compound & space group & case & functional & remark & maximum host-atom displacement [angstrom] \\
\hline
SrAgSi & I-4m2 & neutral N interstitial, 30-atom cell & DFT-r2SCAN & - & 0.490 \\
Ti2Ru3Ga & #164 & neutral Ti on the Ru site (Ti_Ru) (next to 1 Ga, 6 Ru and 7 Ti), 36 atoms per supercell & DFT-r2SCAN & - & 0.125 \\
Zr6RuIn & #148 & neutral In self-interstitial (In_i), 32 atoms per supercell & DFT-r2SCAN & - & 2.463 \\
Tl2MnGeCl6 & #148 & neutral Cl self-interstitial (Cl_i), 30 atoms per supercell & DFT-r2SCAN & not the ground state & 1.211 \\
Ba6AgN & #148 & neutral Ba vacancy (V_Ba), 32 atoms per supercell & DFT-PBEsol & - & 1.386 \\
double perovskite La2NiPtO6 & - & neutral O vacancy (V_O) (site 3 of 3), 40 atoms per supercell & DFT-r2SCAN & - & 0.259 \\
MgCu6Si2 & #123 & neutral Mg self-interstitial (Mg_i), 36 atoms per supercell & DFT-r2SCAN & - & 2.207 \\
Nb4AlGeC2 & #187 & neutral interstitial Ar (Ar_i), 32 atoms per supercell & DFT-r2SCAN & - & 1.323 \\
Au7Cu2 & #189 & neutral interstitial B (B_i), 27 atoms per supercell & DFT-r2SCAN & - & 0.172 \\
Ba2Ti5O9 & P4/mmm & neutral H interstitial, 32-atom cell & DFT-r2SCAN & - & 0.023 \\
BeCu2GeTe4 & #82 & neutral interstitial F (F_i), 40 atoms per supercell & DFT-r2SCAN & - & 1.024 \\
NiCO5 & P1 & neutral O interstitial, 35-atom cell & r2SCAN+rVV10 & - & 1.153 \\